{"compound": "orthorhombic Ge7SnS4Se4", "space_group": "Cmmm", "method": "PBEsol", "volume [Å³ per atom]": 20.9}
{"compound": "Sb4S4BrI3", "space_group": "Pm", "method": "LDA", "calculated band gap [eV]": 1.34}
{"compound": "hexagonal TiSiC2", "space_group": "P63mc", "method": "HSE06", "calculated band gap [eV]": 1.86}
{"compound": "orthorhombic KNa2S3", "space_group": "Amm2", "system": "+1.5% uniaxial strain along [100]", "method": "PET-OMAD-S (machine-learned potential)", "energy relative to the unstrained cell [meV/atom]": 0.504, "uniaxial stress, positive in tension [GPa]": 0.426}